Calculated properties

compound; system; functional; remark; result; observed
GaP(100) with a ScRh3 overlayer; -; r²SCAN; -; interface energy -0.61 J/m²; -
MoO2(100) (P42/mnm) grown on Na2S(110) (Fm-3m); -; r2SCAN+rVV10; -; "shortest distance across 2.25 Å; interface dipole 2.43 eV"; -
Pt(001) in contact with YTaO4(010); -; r2SCAN+rVV10; -; spacing 2.04 Å; -
GaSb–MgSeTe (Te fraction 0.25) heterointerface, coherently strained to (110)-oriented GaSb; -; HSE06 + spin-orbit coupling; -; "hole barrier from the first layer into the second 2.029 eV; theoretical first layer's gap 0.593 eV; theoretical second layer's gap 2.865 eV"; -
Tl(10-10) (P63/mmc) grown on Si3Ge(210) (P-4m2) [diamond structure (310)]; -; r2SCAN+rVV10; this method failed a lab check: work of separation; work of separation 1.36 J/m²; -
largely disordered Sr3Mo gate on Al2O3, with 4.5 interfacial O atoms per nm²; -; r²SCAN; a learned potential made the glass; work function of the parted electrode 2.729 eV; -
Si3N4(0001) (P63/m)/AgCuS(001) (Cmcm); -; r2SCAN+rVV10 with HSE06 band edges; -; "valence offset (film less substrate) -0.42 eV; conduction offset (film less substrate) 4.24 eV"; -
R3c LiTaO3(11-20) on Fm-3m TiN(100); -; r2SCAN+rVV10; this method missed its lab check; "static permittivity of the film's bulk crystal along the normal 37.6; electronic permittivity of the film's bulk crystal along the normal 4.67"; -
Al in place of Ge at the interface of NiGe(010) on Ge(001); 0.78×10¹⁴ per cm²; r²SCAN; "an idealized interface; this method failed its lab check"; "segregation energy (from the interior of Ge) -0.89 eV; segregation energy (from the interior of NiGe) -0.17 eV"; -
MoTe2/WSi2N4 heterobilayer; -; r2SCAN+rVV10 with HSE06 band edges; -; electron barrier from the lower sheet into the upper -0.697 eV; -
6H-SiC(000-1) with a Nb3Ir overlayer; -; r2SCAN with HSE06 band edges; this method failed its lab check; "electron barrier 1.14 eV; hole barrier 1.77 eV"; -
P4/nmm SnO(001) on F-43m SiC(100); -; r2SCAN+rVV10; -; shortest distance across 2.01 Å; -
crystalline MoTiC2 gate on HfO2, with 7 interfacial O atoms per nm²; -; r²SCAN; "a learned potential made the glass; this method failed its lab check"; effective work function 4.366 eV; -
CeO2(111) (Fm-3m)/BN(0001) (P63/mmc); -; r2SCAN+rVV10 with HSE06 band edges; -; "valence offset (film less substrate) -1.34 eV; conduction offset (film less substrate) -3.38 eV"; -
Fe(110) in contact with YTaO4(010); -; r2SCAN+rVV10 with HSE06 band edges; -; electron barrier 1.19 eV; -
P-4m2 AlGaAs2(001) [zincblende (100)] on I-42d ZnSnP2(100), fit 2; -; r2SCAN+rVV10; -; shortest distance across 2.36 Å; -
Si(111)/TiSi(001) heterointerface with Ge atoms occupying Si sites; 1.95×10¹⁴ per cm²; r²SCAN; "the contact is strongly strained; an idealized interface; this method failed its lab check"; energy relative to the main interface site (in place of Si, in the interior of TiSi) 0.31 eV; -
AlInP2(112) (P-4m2) [zincblende (110)]/Si(110) (Fd-3m), fit 2; -; r2SCAN+rVV10; not checked against measurements; "valence offset (film less substrate) -0.46 eV; conduction offset (film less substrate) 0.60 eV"; -
Sc0.7Sn0.3O1.65 on top of Si; -; dielectric-dependent PBE0; "a learned potential made the glass; this method failed its lab check"; theoretical insulator gap 4.633 eV; -
Fe2B(001) (I4/mcm) grown on TmAu(100) (Pm-3m); -; r2SCAN+rVV10; -; "work of separation 4.53 J/m²; shortest distance across 2.72 Å; contact potential 1.70 eV"; -
In(101) in contact with β-silicon nitride-structured Si3N4(10−10); -; r2SCAN+rVV10; this method failed its lab check; "work of separation 1.36 J/m²; work of adhesion (at most twice the metal's surface energy) 1.03 J/m²; contact angle 0 degrees"; -
Pm-3m SrHg(110) on P6322 CaTa4O11(11-20); -; r2SCAN+rVV10; -; "shortest distance across 2.35 Å; interface dipole -1.00 eV"; -
ScAlN2(100) (Pmc21) [wurtzite (11-20)] grown on TiO2(101) (I41/amd); -; r2SCAN+rVV10; -; "work of separation 1.45 J/m²; shortest distance across 1.79 Å; interface dipole -1.85 eV"; -
Au(001) in contact with rutile-structured TiO2(101); -; r2SCAN+rVV10; this method failed a lab check: a work of adhesion's change between two substrates; "work of separation 0.74 J/m²; work of adhesion (at most twice the metal's surface energy) 0.74 J/m²; contact angle 118 degrees"; Au on TiO2: work of adhesion 0.54 J/m² ((110) face, solid metal particles, ultrahigh vacuum, GISAXS particle shape)
SiGe(100) with a NbB overlayer; -; r2SCAN with HSE06 band edges; this method failed its lab check; "electron barrier 0.60 eV; hole barrier 0.43 eV"; -
Pm-3m Ni3Si(111) on P4/nmm LaOF(101); -; r2SCAN+rVV10 with HSE06 band edges; this method failed a lab check: a barrier's change between two metals on one substrate; "electron barrier 3.34 eV; hole barrier 3.05 eV"; -
P-3m1 Ba5Nb4O15(0001) on P42/ncm AuBr(001); -; r2SCAN+rVV10 with HSE06 band edges; -; "valence offset (film less substrate) -0.51 eV; conduction offset (film less substrate) 1.09 eV"; -
CdSe(10-10) with a Ti2AlN overlayer; -; r²SCAN; -; interface energy -1.05 J/m²; -
ScAl3(110) (Pm-3m) grown on Sb2Se3(100) (Pnma); -; r2SCAN+rVV10; this method failed a lab check: work of separation; work of separation 1.69 J/m²; -
RuSb2(101) (Pnnm)/Mg2NF(001) (I41/amd); -; r2SCAN+rVV10 with HSE06 band edges; -; "valence offset (film less substrate) 1.65 eV; conduction offset (film less substrate) -1.51 eV"; -
crystalline AgTi on amorphous HfSiO4 with 2 O/nm² between them; -; r2SCAN with HSE06 band edges; "a learned potential made the glass; doubtful"; hole barrier 4.779 eV; -
ML SnS in contact with CuZn(110); -; r2SCAN+rVV10 with HSE06 band edges; this method failed a lab check: a barrier's change between two contacts, against spectra; "electron barrier 0.986 eV; hole barrier 1.151 eV"; -